Calculated properties

Compound & Space group & Functional & Remark & Result \\
\hline
ScZrFeCo & F$\bar{4}$3m, #216 & r²SCAN & metallic, and in good metals electrons carry most of the heat & Pugh's ductility index (B/G) 1.71; speed of longitudinal sound waves 5.54 km/s; shear wave velocity 3.18 km/s; mean sound velocity v$_{m}$ 3.53 km/s; θ$_{D}$ 418 K; minimum lattice thermal conductivity 1.0 W m-1 K-1 \\
La$_{2}$ScCo$_{9}$ & R$\bar{3}$m, #166 & r²SCAN & - & occupation n_5d per La atom 2.7; E$_{F}$-referenced center of mass of the occupied La 5d partial DOS -2.53 eV; occupation n_4f per La atom 0.3; E$_{F}$-referenced center of mass of the occupied La 4f partial DOS -1.65 eV; occupation n_3d per Sc atom 1.8; E$_{F}$-referenced center of mass of the occupied Sc 3d partial DOS -2.30 eV \\
Bi₂Ir₂NbSc & Pmn2₁ & r²SCAN shifted to the HSE06 gap with spin–orbit coupling & - & calculated offset of the absorption onset above the band gap 0.16 eV; threshold energy for direct absorption of 10 per micrometer 1.78 eV; direct optical absorption coefficient α at λ = 589 nm 28 per μm; ideal solar cell efficiency for a 0.5 μm thick absorber with direct absorption only 23.3 % \\
Li$_{2}$HP$_{3}$O$_{9}$ & P1, #1 & r²SCAN & - & m$_{e}$* 0.59 m_0 \\
Pd$_{2}$Au$_{5}$In & Pbam, #55 & r²SCAN & - & density of states at the Fermi level 0.25 per eV per atom \\
Mg$_{2}$Ag$_{5}$In$_{3}$ & C2/m, #12 & r²SCAN & - & density of states at the Fermi level 0.28 per eV per atom \\
C$_{22}$H$_{20}$N$_{2}$O$_{8}$ & P$\bar{1}$, #2 & r²SCAN+rVV10 & - & elastic stiffness constant C$_{45}$ 2.9 GPa; elastic stiffness constant C$_{46}$ 0.9 GPa; elastic stiffness constant C$_{56}$ -1.7 GPa \\
C$_{10}$H$_{13}$ClN$_{2}$O$_{4}$ & P2$_{1}$, #4 & r²SCAN+rVV10 & - & principal EFG component V$_{zz}$ at the Cl site 1.67 ×10²¹ V/m²; asymmetry parameter of the electric field gradient at Cl 0.96; Cl quadrupolar coupling magnitude 3.30 MHz; highest Cl NQR frequency 1.89 MHz \\
ScRh2Ga & Fm-3m & r²SCAN & - & ω$_{p}$ 3.02 eV; root-mean-square Fermi velocity 6.53 ×10⁵ m/s; product of electrical resistivity ρ and carrier mean free path λ 36.7 ×10⁻¹⁶ Ω m² \\
CaW$_{3}$O$_{9}$ & P2$_{1}$/m, #11 & r²SCAN+U & - & first-neighbor distance r(W–O) 1.80 Å; first-neighbor distance r(Ca–O) 2.42 Å \\
Gd$_{3}$CoAl$_{3}$Si$_{2}$ & P$\bar{6}$2m, #189 & r²SCAN & - & V/N 19.2 Å3/atom \\
BiPtTeO6 & P-31c & r²SCAN & - & ΔE$_{f}$ -0.92 eV/atom \\
Rh$_{2}$Sb & Fm$\bar{3}$m, #225 & r²SCAN & - & ΔE$_{f}$ -0.37 eV/atom \\
Ir$_{2}$TiGe & I4/mmm, #139 & r²SCAN & - & partial DOS of Ir 5d states at E$_{F}$ per eV and Ir atom 0.11; partial DOS of Ti 3d states at E$_{F}$ per eV and Ti atom 0.23; partial DOS of Ge 4s states at E$_{F}$ per eV and Ge atom 0.010; partial DOS of Ge 4p states at E$_{F}$ per eV and Ge atom 0.077 \\
Sr$_{6}$Bi$_{2}$SbI$_{3}$ & C2/m, #12 & r²SCAN+rVV10 & - & Sb quadrupolar coupling magnitude 79.0 MHz; highest Sb NQR frequency 23.7 MHz \\
ScIr2Si2 & I4/mmm & r²SCAN & - & imaginary part of the interband dielectric function at 3 eV 11; imaginary part of the interband dielectric function at 5 eV 9.3 \\
Hf$_{3}$Al$_{3}$N & Fd$\bar{3}$m, #227 & r²SCAN & - & density of states at the Fermi level 0.41 per eV per atom \\
Ta$_{3}$Fe$_{7}$NiPt & P3m1, #156 & r²SCAN & - & modulus of rigidity (G) 85.0 GPa; Young's modulus of elasticity 221 GPa; ν 0.30; crystallographic density D$_{x}$ 12.6 g cm⁻³; bulk modulus 182 GPa; A^U 0.23 \\
Zr3Ru2Zn & P4/mmm & r²SCAN & - & mean interband ε″ (800–2500 nm) 39 \\
RbGd2Ag3Te5 & Cmcm & r²SCAN+rVV10 & - & electron DOS effective mass 1.4 m_0; effective density of states in the conduction band at 300 K 4.3e+19 cm^-3; energy of the next same-spin conduction band above the lowest conduction band 0.00 eV; hole eff. mass 0.43 m_0; density of states effective mass of holes 0.58 m_0; N$_{v}$ at 300 K 1.1e+19 cm^-3 \\
Hg2SnGeAs4 & I-4 & r²SCAN+rVV10 & - & occupation n_5d per Hg atom 9.9; E$_{F}$-referenced center of mass of the occupied Hg 5d partial DOS -7.30 eV; occupation n_5s per Sn atom 1.3; E$_{F}$-referenced center of mass of the occupied Sn 5s partial DOS -8.30 eV; occupation n_5p per Sn atom 2.2; occupation n_4s per Ge atom 1.3 \\
La$_{2}$NiPt & Amm2, #38 & r²SCAN & - & V/N 24.2 Å3/atom \\
Mg14GaSb & P-6m2 & r²SCAN & - & occupation n_4s per Ga atom 1.8; E$_{F}$-referenced center of mass of the occupied Ga 4s partial DOS -6.02 eV; occupation n_4p per Ga atom 3.5; E$_{F}$-referenced center of mass of the occupied Ga 4p partial DOS -2.62 eV; occupation n_5s per Sb atom 1.9; E$_{F}$-referenced center of mass of the occupied Sb 5s partial DOS -9.78 eV \\
Rh$_{4}$GeSi$_{3}$ & Pm, #6 & r²SCAN & - & occupation n_4d per Rh atom 8.4; E$_{F}$-referenced center of mass of the occupied Rh 4d partial DOS -3.20 eV; occupation n_4s per Ge atom 1.4; E$_{F}$-referenced center of mass of the occupied Ge 4s partial DOS -9.29 eV; occupation n_4p per Ge atom 2.6; E$_{F}$-referenced center of mass of the occupied Ge 4p partial DOS -4.18 eV \\